DFT results

Compound & Space group & Case & Theory & Result & measured \\
\hline
stannite-type Cu$_2$ZnGeTe$_4$ & - & - & HSE06 & theoretical smallest direct gap 0.453 eV & - \\
Bi$_4$AsO$_4$Br & C2/m & - & PBEsol0 & theoretical smallest direct gap 1.402 eV & - \\
Sc$_3$GaAlN$_5$ & R3m & - & r2SCAN+rVV10 & hole effective mass (harmonic mean over directions) 0.668 m₀ & - \\
NiAs-type CrTe & P6$_3$/mmc & -1.2% equibiaxial strain in (11$\bar{2}$0) & LDA & mean density of states in a window of roughly ±0.2 eV centred on E$_F$ 0.706 states/eV per atom; spin polarisation of the electronic states near the Fermi level 38.96 %; largest single-site spin moment (m$_{max}$) 3.638 Bohr magnetons; elastic strain energy 2.008 meV atom⁻¹; half-trace of the in-plane stress tensor (compression negative) -1.123 GPa & unstrained CrTe (NiAs type, P63/mmc): ordered moment 2.45 μB (for Cr) \\